First-principles data

According to r²SCAN, with faces that a learned potential relaxed and DFT didn't, trigonal BiTe [P-3m1] has an E_form of a 5 nm particle from MLFF-relaxed slabs not re-relaxed in DFT of -0.116 eV per atom.
At the r²SCAN, with faces that a learned potential relaxed and DFT didn't level, MoCoB [Pnma] shows an E_form of a 5 nm particle from MLFF-relaxed slabs not re-relaxed in DFT of -0.091 eV per atom.